- NiCoSi2Ge2 (space group P4/mmm), 2/2 superlattice: PBE density of states within about 0.4 eV of the Fermi level 0.309 states/eV per atom
- CdLiB2 (space group P-3m1), 4/4 superlattice: PBEsol density of states within about 0.4 eV of the Fermi level 0.182 states/eV per atom